DFT results

compound & space group & method & enthalpy of formation [eV per atom] & measured \\
\hline
Nb5Mo5Si6 & Cm & r2SCAN meta-GGA & -0.52 & - \\
Ni$_8$Zn$_7$CuO$_{16}$ & No. 12 & HSE06 hybrid DFT & -1.38 & - \\
tellurium tetrafluoride & No. 19 & r²SCAN+D4 & -2.25 & formation enthalpy -1032.2 kJ/mol, or -2.1396 eV/atom (298 K) \\
As$_2$Te$_2$S & No. 12 & r²SCAN+rVV10 & -0.04 & - \\
Tl-2234 (Tl-2234) & - & r²SCAN+rVV10 & -1.87 & - \\
Ga$_2$CuGd & No. 63 & BEEF-vdW & -0.48 & - \\
ZnCdS$_2$ & No. 115 & r2SCAN meta-GGA & -0.88 & - \\
FeB-type zirconium monosilicide & - & r2SCAN meta-GGA & -0.98 & formation enthalpy -35 kcal/mol (B27 orthorhombic) \\
Ti2MoZn & P4/mmm & r2SCAN meta-GGA & -0.21 & - \\
Al$_2$SrTe$_4$ & No. 97 & r2SCAN meta-GGA & -1.00 & - \\
Ti$_7$Ca$_8$GeO$_{24}$ & No. 87 & HSE06 hybrid DFT & -3.14 & - \\
Hg$_2$Si$_2$Sb$_3$P & No. 5 & r²SCAN+rVV10 & 0.09 & - \\